Calculations on C2 N1 P3 Zn2 (Cc, No. 9) with BLYP (remark: doubtful: it includes the strain energy of another functional's geometry) yield a mixing energy relative to ZnCN₂ and ZnCP₂ in the I4̄2d structure of 19.54 meV per atom.
Calculations on a neutral missing gallium atom (v_Ga) in Ga1 Ir2 (P2/m, No. 10) (supercell size: 24 atoms, chemical potential limit: Ga-rich) with MACE-MPA-0 (machine-learned potential) yield a ΔEf of 2.31 eV.
With DFT-PBEsol, we obtain for Co4 Fe2 Ni1 Pd3 (P1, No. 1) an average distance from Pd to its 12 nearest neighbors of 2.606 Å.
Calculations on Hg substituting for In in In (I4/mmm) (1 in 32) with DFT-PBEsol yield a density of states N(E) averaged over approximately EF ± 0.4 eV of 0.421 states/eV per atom.
With DFT (LDA), we obtain for the (110) surface of CaBi (P4/mmm) (13.1 Å film) a calculated band gap Eg of 0.00 eV.
Calculations on S1 Sc1 Se1 (P1̄, No. 2) with DFT-PBEsol yield a lowest q = 0 optical phonon frequency ν_opt (minus sign if imaginary) of 85.70 cm⁻¹.
With r2SCAN+D3(BJ)-ATM, we obtain for neutral vanadium on the rhodium site (site 3 of 3) in Rh5 V3 (Amm2, No. 38) (periodic cell with 32 atoms) (remark: doubtful: a missing or small moment may come from starting with too little spin, or none) a density of states N(E) averaged over approximately EF ± 0.4 eV of 1.007 states/eV per atom.
With DFT-r2SCAN, we obtain for I6 La1 Na1 Tl2 (R3, No. 146) a cell length a of 8.543 Å and a c-axis length of 21.73 Å.